Computed values

[r2SCAN + spin-orbit coupling] Rb₂CsAt₃ [P3̄m1, #164]: spin splitting ΔEVB = 0.00 meV, coefficient α of the SOC-induced valence-band spin splitting = 0.00 eV Å, spin-splitting energy ΔE (CB) = 0.00 meV, SOC-induced spin-splitting parameter α (conduction band) = 0.00 eV Å
[r2SCAN + spin-orbit coupling] C₄H₂CdN₂O₂ [C2/c, #15]: spin splitting ΔEVB = 0.00 meV, coefficient α of the SOC-induced valence-band spin splitting = 0.00 eV Å, spin-splitting energy ΔE (CB) = 0.00 meV, SOC-induced spin-splitting parameter α (conduction band) = 0.00 eV Å